DFT results

| formula | space group | system | theory | remark | density of states within about 0.2 eV of the Fermi energy [states/eV per atom] |
|---|---|---|---|---|---|
| hexagonal PdHf$_2$P$_2$ | P6$_3$/mmc, no. 194 | (10$\bar{1}$0) facet, 13.5-Å-thick slab | DFT (PBEsol) | - | 0.310 |
| hexagonal GaSc$_3$O | P6$_3$/mmc, no. 194 | (10$\bar{1}$0) facet, 15.8-Å-thick slab | DFT (PBEsol) | - | 1.021 |
| tetragonal Al$_3$PtRu$_2$ | P4/mmm, no. 123 | (101) facet, 11.4-Å-thick slab | HSE06 hybrid DFT | doubtful | 0.259 |
| Sn$_2$CuAuPd | - | (11$\bar{2}$0) surface slab, slab thickness of about 9 Å, indexed in the ordered cell, Sn atoms nearest the surface replaced with In | HSEsol | - | 0.329 |